Crystal	System	Method	Remark	Result
oxidation of Si(OH)3-H at the Si-H bond by aqueous H2O2 in the presence of HCl	3 additional explicit water molecules, 1 M preassociated etchant, stepwise oxidation	PBE0-D3(BJ)/SMD//B3LYP-D4	this method missed its lab check	Δ‡G at 25 °C (greatest increase from the reactants or any preceding local minimum) 95.8 kJ/mol; log10 of the reaction rate per bond in 1/s from the Eyring equation at 25 °C with the preassociated etchant complex at 1 M -4.0
In–P bond scission in In(OH)2(H2O)-PH2, a molecular model of InP, via acidic hydrolysis with H3O⁺ in water	2 more waters included explicitly, 1 mol dm⁻³ etchant, proceeds by hydrolysis	PBE0-D3(BJ)/SMD//B3LYP-D4	this method missed its lab check; the metal has fewer neighbors than in many solids, so may react far more easily than its film; the metal may hold too few waters; ωB97M-V's barriers on metals are below measured ones	Δ‡G at 25 °C (greatest increase from the reactants or any preceding local minimum) 72.1 kJ/mol; log10 of the pseudo-first-order Eyring rate constant per bond in s⁻¹ at 25 °C and 1 mol/L etchant 0.2
F⁻/NH4⁺ attack on the Si–N bond of Si(OSiH3)2(NH2)–NHSiH3 (SiON cluster model) in water	3 additional explicit water molecules, 1 M preassociated etchant, associative pathway	r2SCAN-D4/SMD//B3LYP-D4	this method missed its lab check; ωB97M-V's Si-N barriers are far below those from measured etch rates	Δ‡G at 25 °C (greatest increase from the reactants or any preceding local minimum) 38.9 kJ/mol; log10 of the reaction rate per bond in 1/s from the Eyring equation at 25 °C with the preassociated etchant complex at 1 M 6.0
Ge–Si bond oxidation by aqueous H2O2/HF in the GeH3-SiH3 cluster model of SiGe	3 additional explicit water molecules, 1 M preassociated etchant, stepwise oxidation	PBE0-D3(BJ)/SMD//B3LYP-D4	this method missed its lab check; ωB97M-V's barriers for Ge and SiGe are far above those from measured etch rates	Δ‡G at 25 °C (greatest increase from the reactants or any preceding local minimum) 113.6 kJ/mol; log10 of the reaction rate per bond in 1/s from the Eyring equation at 25 °C with the preassociated etchant complex at 1 M -7.1
the aqueous cleavage of the Si-O bond of Si(OH)2-O in the ring Si(OH)2O(SiH2O)3 (a cluster model of SiO2) by F⁻ with NH4⁺	3 further explicit waters, etchant at 1 mol/L, its parts already together, associative path	r2SCAN-D4/SMD//B3LYP-D4	this method missed its lab check	Δ‡G at 25 °C (greatest increase from the reactants or any preceding local minimum) 53.8 kJ/mol; log10 of the reaction rate per bond in 1/s from the Eyring equation at 25 °C with the preassociated etchant complex at 1 M 3.4
In–Sb bond oxidation in In(OH)2(H2O)-SbH2 (InSb cluster model) by aqueous Br2	explicit solvation by 3 further H2O, 1 mol/L etchant, a pathway other than the lowest identified, oxidation proceeding in one step	r2SCAN-D4/SMD//B3LYP-D4	this method missed its lab check; the metal has fewer neighbors than in many solids, so may react far more easily than its film; the metal may hold too few waters; ωB97M-V's barriers on metals are below measured ones	Δ‡G at 25 °C (greatest increase from the reactants or any preceding local minimum) 0.0 kJ/mol
aqueous cleavage of the Si-O bond of Si(OH)3-OPO(OH)2 (a cluster model of phosphosilicate glass) by HO2⁻ (keeping its O-O bond)	3 added explicit waters, c(etchant) = 1 mol/L, along the associative path	r2SCAN-D4/SMD//B3LYP-D4	this method missed its lab check	Δ‡G at 25 °C (greatest increase from the reactants or any preceding local minimum) 56.0 kJ/mol; log10 of the pseudo-first-order Eyring rate constant per bond in s⁻¹ at 25 °C and 1 mol/L etchant 3.0
cleavage of SiH2(NH2)-H at its Si-H bond by the HF2⁻ anion in water, a cluster model of hydrogen-rich nitride or polysilazane	3 additional explicit H₂O, etchant at 1 mol L⁻¹, alternative pathway (associative) rather than the lowest found	PBE0-D3(BJ)/SMD//B3LYP-D4	this method missed its lab check	Δ‡G at 25 °C (greatest increase from the reactants or any preceding local minimum) 66.7 kJ/mol